ordered In0.25Ga0.75Te0.5Se0.5 (space group P3m1, no. 156), mercury dopant on a gallium site (next to 1 Ga and 3 Se), sublattice concentration 1/12 | revPBE+D3(BJ) (remark: doubtful: it includes the strain energy of another functional's geometry) | energy of substitution 0.90 eV
ordered Si0.25Ge0.75O2 (space group C2, no. 5) | revPBE (remark: doubtful: it includes the strain energy of another functional's geometry) | E_f -1.72 eV per atom